Relaxed structures from a DFT study of a free-standing (001) film of 6 cation layers cut from polar orthorhombic (Pca21) ZrO2; polar axis c, with 1 × (O replaced by 2 F) on each face per 27 Å² cell, faces named by its polarization as cut

They can include metastable forms, forms that only their symmetry keeps from distorting, and reference structures, such as a clean host or a free molecule. Many lattices were held, and may come from another functional. Learned potentials proposed many of the starting structures, and made any amorphous part.

A film (4 F, 22 O and 12 Zr atoms), relaxed in r2SCAN+rVV10:
38
Lattice="5.0622 0 0 0 5.2732 0 0 0 29.8" pbc="T T F"
F 4.752 1.72 7.005
O 4.719 4.358 7.247
F 2.151 1.667 7.492
Zr 3.598 3.078 8.18
Zr 0.657 0.366 8.339
O 2.16 4.333 8.835
O 4.358 1.582 9.479
O 4.595 4.184 9.833
O 1.803 1.38 10.103
Zr 3.159 0.121 10.896
Zr 0.485 2.665 10.932
O 1.815 4.041 11.596
O 4.688 1.122 12.072
O 4.432 3.717 12.466
O 2.29 1.009 12.781
Zr 0.816 4.93 13.376
Zr 3.596 2.259 13.744
O 2.047 3.547 14.216
O 0.094 1.168 14.719
O 4.732 3.867 15.063
O 2.787 1.475 15.579
Zr 1.177 2.732 16.025
Zr 4.04 0.087 16.409
O 2.418 4.137 16.837
O 0.508 1.206 17.375
O 0.052 3.773 17.686
O 3.237 0.839 18.295
Zr 1.601 4.897 18.661
Zr 4.413 2.302 19.077
O 2.818 3.494 19.502
O 0.92 1.182 20.004
O 0.481 3.882 20.301
O 3.633 1.558 21.034
Zr 1.95 2.693 21.409
Zr 4.978 0.142 21.644
F 3.312 4.18 22.146
O 1.133 1.325 22.568
F 0.871 3.929 22.795

A film (4 F, 22 O and 12 Zr atoms), relaxed in r2SCAN+rVV10:
38
Lattice="5.0622 0 0 0 5.2732 0 0 0 29.8" pbc="T T F"
F 5.02 1.468 7.011
O 5.054 4.101 7.279
F 2.423 1.48 7.503
Zr 3.924 2.831 8.214
Zr 0.949 0.162 8.358
O 2.509 4.168 8.875
O 4.638 1.302 9.499
O 4.884 3.878 9.855
O 2.043 1.199 10.09
Zr 3.345 5.034 10.759
Zr 0.713 2.334 11.117
O 1.879 3.986 11.67
O 4.471 0.971 12.096
O 4.48 3.602 12.447
O 1.905 1.303 12.752
Zr 0.71 4.956 13.393
Zr 3.421 2.299 13.712
O 2.005 3.694 14.296
O 4.964 1.204 14.711
O 4.623 3.902 15.05
O 2.585 1.462 15.517
Zr 1.034 2.768 16.026
Zr 3.876 0.125 16.387
O 2.296 4.131 16.879
O 0.34 1.24 17.356
O 4.969 3.817 17.68
O 3.053 0.92 18.25
Zr 1.446 4.942 18.657
Zr 4.244 2.351 19.065
O 2.682 3.574 19.529
O 0.751 1.236 19.987
O 0.327 3.93 20.296
O 3.455 1.587 21.01
Zr 1.79 2.749 21.406
Zr 4.812 0.19 21.631
F 3.171 4.208 22.164
O 0.958 1.381 22.556
F 0.724 3.99 22.789
